DFT results

fluorinated anatase TiO₂ (101) with 5.2 terminal F per nm² plus 5.2 bridging F per nm², O atom (bonded to H and C, and to Ti of the surface; donating an H bond to F) of intact adsorbed EtOH, adsorbed at a surface density of 0.86 × 10¹⁴ per cm² by HSE06 ΔSCF on r2SCAN+rVV10 geometries (remark: its lab check passed, but had no case like this) => O 1s BE (vs. E_vac of the adsorbate-free surface, one-point calibration to experiment) 539.73 eV, O 1s chemical shift referenced to the substrate's own O 1s line 2.19 eV
α-cristobalite SiO2(101) with 4.9 single silanols per nm², surface O atom (bonded to H and Si, and to V of the adsorbate; 0.2 Å below the adsorbate-free surface's top heavy atom) beside the adsorbed product of the step O-VOCl2* + H → O-VOCl* + HCl (earlier: VOCl3 binds at O-H and loses Cl as HCl), coverage 0.61 per nm² by r2SCAN ΔSCF on r2SCAN+rVV10 geometries (remark: its lab check passed, but had no case like this; the product may have lower forms) => O 1s BE (vs. E_vac of the adsorbate-free surface, one-point calibration to experiment) 539.94 eV, O 1s chemical shift referenced to the substrate's own O 1s line 1.96 eV, ΔBE_initial(O 1s) vs. substrate peak 1.83 eV, final-state relaxation term in BE(O 1s) − BE(substrate O 1s) 0.13 eV
hydroxylated (1̄11) surface of monoclinic HfO₂ with 2.3 terminal and 2.3 bridging OH groups per nm², surface O atom (bonded to Hf, and to Zr of the adsorbate; accepting an H bond from O; level with the adsorbate-free surface's top heavy atom) beside the adsorbed product of the step O-Zr(C5H5)(NMe2)2* + H2O → O-Zr(C5H5)(NMe2)(OH)* + HNMe2 (earlier: ZrCp(NMe2)3 binds at O-H and loses NMe2 as HNMe2), adsorbed at a surface density of 0.76 × 10¹⁴ per cm² by PBEsol ΔSCF on r2SCAN+rVV10 geometries (remark: its lab check passed, but had no case like this; the product may have lower forms) => O 1s BE (vs. E_vac of the adsorbate-free surface, one-point calibration to experiment) 535.00 eV, O 1s chemical shift referenced to the substrate's own O 1s line -0.35 eV
wurtzite ZnO(101̄0) face after fluorination to 11.9 F atoms per nm², surface O atom (bonded to 2 Zn, and to Ti of the adsorbate; 1.6 Å below the adsorbate-free surface's top heavy atom) beside reacted TiCl4 (split into Cl3Ti (on F, O and Zn) and Cl (on Zn)), adsorbed at a surface density of 0.75 × 10¹⁴ per cm² by r2SCAN ΔSCF on r2SCAN+rVV10 geometries (remark: its lab check passed, but had no case like this; the surface is metastable, as it has a lower form; other products may be lower) => O 1s BE (vs. E_vac of the adsorbate-free surface, one-point calibration to experiment) 537.88 eV, O 1s chemical shift referenced to the substrate's own O 1s line 0.71 eV, ΔBE_initial(O 1s) vs. substrate peak 0.70 eV, final-state relaxation term in BE(O 1s) − BE(substrate O 1s) 0.01 eV
hydroxylated (0001) surface of α-Al₂O₃ with a bridging OH density of 15.3 nm⁻², surface O atom (bonded to H and 2 Al, and to Zr of the adsorbate; donating 2 H bonds to O; level with the adsorbate-free surface's top heavy atom; one of 3 alike) beside intact adsorbed Zr(OMe)4, adsorbed at a surface density of 0.73 × 10¹⁴ per cm² by HSE06 ΔSCF on r2SCAN+rVV10 geometries (remark: its lab check passed, but had no case like this) => O 1s BE (vs. E_vac of the adsorbate-free surface, one-point calibration to experiment) 535.72 eV, O 1s chemical shift referenced to the substrate's own O 1s line 1.56 eV
bare h-La₂O₃(0001), surface O atom (bonded to 3 La, and to C of the adsorbate; 0.4 Å above the adsorbate-free surface's top heavy atom) beside intact adsorbed hexafluoroacetylacetone (enol), adsorbed at a surface density of 0.83 × 10¹⁴ per cm² by HSE06 ΔSCF on r2SCAN+rVV10 geometries (remark: its lab check passed, but had no case like this; a little less sure, as it converged slowly) => O 1s BE (vs. E_vac of the adsorbate-free surface, one-point calibration to experiment) 535.75 eV
clean monoclinic ZrO₂(1̄11) surface, O atom (in C3H5O2; bonded to C, and to Zr of the surface; one of 2 alike) of reacted EtCOOH (split into C3H5O2 (on Zr) and H (on O)), adsorbed at a surface density of 0.75 × 10¹⁴ per cm² by PBEsol ΔSCF on r2SCAN+rVV10 geometries (remark: its lab check passed, but had no case like this; other products may be lower) => O 1s BE (vs. E_vac of the adsorbate-free surface, one-point calibration to experiment) 536.98 eV, O 1s chemical shift referenced to the substrate's own O 1s line 1.64 eV